DFT results

The (100) surface of ZrTiGe2Si2 (C2) (10.9 Å film) was studied in r²SCAN, where its work function equals 4.02 eV. The (110) surface plane of Mo1 N1 Ti1 (I41md, tetragonal) (thickness t = 7.4 Å) was studied in r²SCAN+rVV10, where its work function equals 3.57 eV. A sheet of GeSb2Se2Te2 (R3m) (2 layers) was studied in r²SCAN+rVV10 (remark: doubtful), where its work function equals 6.09 eV. An atomically thin sheet of Mo3 O12 W1 (Amm2, orthorhombic) (N = 2 layers) was studied in rev-vdW-DF2 (remark: doubtful), where its work function equals 8.18 eV. Within PBE+D3(BJ), the (11-20) surface plane of Al2 N1 P1 (R-3m, rhombohedral) (thickness t = 6.3 Å) (remark: doubtful) is found to have a work function of 4.28 eV. The (11-20) surface plane of Hf1 N2 W1 (P-6m2, hexagonal) (thickness t = 5.9 Å) was studied in GGA-PBE, where its work function equals 3.03 eV. The (110) surface plane of Co1 In1 (Pm-3m, cubic) (thickness t = 13.0 Å) was studied in vdW-DF-cx, where its work function equals 4.44 eV. A (001)-oriented film of Au1 Sn4 (thickness of about 10 Å, with substitution of the outermost Sn by Pd) was studied in optB88-vdW, where its work function equals 4.77 eV. Within GGA-PBE, the (11-20) surface plane of Ge3 Pb1 Si2 (P3m1, trigonal) (thickness t = 6.2 Å) is found to have a work function of 4.45 eV. Within GGA-PBE, a (010) film of NiSi (about 10 Å thick) is found to have a work function of 4.88 eV. The (10-10) surface plane of Al1 Ni1 Y1 (P-62m, hexagonal) (thickness t = 18.1 Å) was studied in WC, where its work function equals 2.47 eV. Within GGA-PBE, the (110) surface plane of Al1 Mg1 Sc2 (Fm-3m, cubic) (thickness t = 9.7 Å) is found to have a work function of 4.03 eV.